Simulation summary

## Mg7BeSe8 (space group P3m1)
r2SCAN results
directional harmonic mean hole mass ⟨1/m_h*⟩⁻¹: 0.604 m0
highest phonon frequency at q = 0 for the cell used in the calculation: 441.0 cm⁻¹
ΔH_mix relative to MgSe (P63mc) and BeSe (P63mc): 25.33 meV per atom

## Ca2MgRh2 (space group Immm)
r2SCAN results
lowest optical phonon frequency at Γ (imaginary shown as negative): 76.77 cm⁻¹

## BaNiSn3 (space group I4mm)
r2SCAN results
mean atomic volume: 25.6 Å³/atom

## NaLi2YAs2 (space group P-3m1)
PBEsol results
remark: doubtful: the gap is so narrow that the bands may be inverted
directional harmonic mean hole mass ⟨1/m_h*⟩⁻¹: 0.233 m0

## Pd2AgCu3 (space group P4/mmm)
HISS results
DOS within ~0.2 eV of E_F: 0.150 states/eV per atom

## LiNbO3-type ZnSnO3 (space group R3c), under uniaxial strain of +1.5% in the [0001] direction
PBEsol+D3(BJ) results
mean atomic volume: 11.2 Å³/atom

## BaTiN2 (space group P4/nmm)
r2SCAN results
mean atomic volume: 16.0 Å³/atom

## K4SeSO6 (space group P3m1)
PBEsol results
Debye temperature (elastic): 185.8 K

## BaO (space group P63mc)
rVV10 results
lowest optical phonon frequency at Γ (imaginary shown as negative): 42.05 cm⁻¹

## Hf2RhNiCu2Al2 (space group P-4m2)
LDA results
DOS within ~0.2 eV of E_F: 0.556 states/eV per atom

## SnGe2Br6 (space group C2/m)
rVV10 results
K_0: 20 GPa

## half-Heusler MgNiSb
LDA results
mean atomic volume: 17.8 Å³/atom

## PtCu (space group P4/nmm), at the lattice parameters of PtAu
r2SCAN results
average distance from each atom to its closest neighbor: 2.749 angstrom
average Cu-site bond length (12 nearest neighbors): 2.864 angstrom

## RbMgBi (space group P4/nmm), -2.25% (110) biaxial strain, out-of-plane dimension fixed
PET-OMat-S (machine-learned potential) results
remark: without LO-TO splitting
top zone-centre optical mode: 236 cm⁻¹

## YCo2Sn (space group Fm-3m)
PBEsol results
remark: without LO-TO splitting
top zone-centre optical mode: 220 cm⁻¹

## HgZn5S4Te2 (space group R3)
PBEsol results
stiffness matrix element C13: 38.21 GPa
stiffness matrix element C33: 121.3 GPa
stiffness matrix element C44: 21.56 GPa
polycrystalline Poisson's ratio ν (Hill average): 0.317
polycrystalline longitudinal sound velocity: 4.240 km/s
speed of sound (shear waves, polycrystal): 2.197 km/s